Calculated properties

When the (01-18) facet of InGa3B4O12 (R-3, #148) is calculated with band alignment in G0W0 (on r2SCAN's bands), the ionisation energy by G0W0 is 9.88 eV and the electron affinity by G0W0 at the most stable face is 3.07 eV.
When the (100) facet of Li2Cs3GeAsP2 (Cmcm, #63) is calculated with band alignment in G0W0 (on r2SCAN's bands), the ionisation energy by G0W0 is 3.73 eV and the electron affinity by G0W0 at the most stable face is 1.73 eV.